At the HSE06 level, the (010) surface of Cd5STe4 (space group Cm) (6.8 Å film) shows an ionization energy of 5.84 eV.

According to r2SCAN, the (100) face of tetragonal In4AlAs5 (space group I-4) (19.0-Å-thick slab) has an ionization energy of 4.85 eV.